Simulation summary

- tetragonal LaPtIn3 [#107]: MACE-MPA-0 (machine-learned potential) (remark: without LO-TO splitting) highest optical phonon frequency at Γ 183 1/cm
- tetragonal SrRu2Ge2 [#139]: HISS electronic density of states near the Fermi level (within about 0.4 eV) 0.161 states/eV per atom
- rhombohedral KBr2 [#166]: PBEsol (remark: without LO-TO splitting) highest optical phonon frequency at Γ 228 1/cm
- trigonal TiReSSe3 [#156]: rVV10 net spin moment 0.09 μ_B/atom
- dolomite-type BaB2TiO6: PBEsol (remark: without LO-TO splitting) highest optical phonon frequency at Γ 1221 1/cm
- Au2GeSb [R-3m]: r²SCAN E_form 0.07 eV per atom
- rhombohedral BiLuO3 [#161]: HSE06 computed band gap E_g 4.25 eV
- monoclinic Be4Si3CN8 [#5], -3.6% uniaxial strain along [001]: B3LYP computed smallest direct gap 5.565 eV
- trigonal In3Al3PAs5 [#156]: HSE06 average electron effective mass 0.10 mₑ
- SrLiZn2Ga [Imm2]: OFR2 mean atomic volume 20.6 Å3/atom
- monoclinic VNO [#14]: HSE06 computed band gap E_g 1.55 eV
- TeO3 [R-3c], +3% uniaxial strain along [0001]: PBEsol (remark: without LO-TO splitting) highest optical phonon frequency at Γ 769 1/cm
- triclinic ZnGa2STe2Se [#1], +0.8% biaxial strain in the (100) plane: r2SCAN0 computed smallest direct gap 2.684 eV
- rhombohedral GeBi2Te4 [#166], -3.6% uniaxial strain along [1-100], other dimensions held: r2SCAN+rVV10 E(ε) − E(0) 11.05 meV/atom, axial stress under uniaxial loading (tensile positive) -3.134 GPa
- tetragonal NbWGe2Si2 [#99]: revTPSS electronic density of states near the Fermi level (within about 0.2 eV) 0.255 states/eV per atom
- Mo [Im-3m], -1.6% biaxial strain in the (110) plane: TASK electronic density of states near the Fermi level (within about 0.2 eV) 0.555 states/eV per atom, average v_F 8.880 10⁵ m/s
- Pt3Al [Pm-3m], -2.25% uniaxial strain along [111]: MEAM (force field) E(ε) − E(0) 5.917 meV/atom, axial stress under uniaxial loading (tensile positive) -5.869 GPa
- 1T-vanadium diselenide, -1.6% biaxial strain in the (0001) plane: LDA (remark: doubtful) E(ε) − E(0) 5.457 meV/atom, ⟨σ_∥⟩ (tension positive) -2.984 GPa
- orthorhombic Cs2HgIBr3 [#71]: PET-MAD-S 1.6 (machine-learned potential) incompressibility 12 GPa
- orthorhombic BaCa2O3 [#71]: HLE17 (remark: doubtful) average electron effective mass 0.62 mₑ
- rhombohedral TlBiSTe [#160]: PBEsol computed band gap E_g 0.28 eV
- SiC [P3m1]: MS-B86bl computed band gap E_g 1.92 eV [observed: SiC (α, P63mc): band gap 3.0 eV (300 K)]
- tetragonal Hf2IrPtCu2Al2 [#115]: r2SCAN+SOC electronic density of states near the Fermi level (within about 0.2 eV) 0.475 states/eV per atom
- hexagonal ReIr3 [#194]: PBEsol resistivity ρ at 300 K 19.4 μΩ cm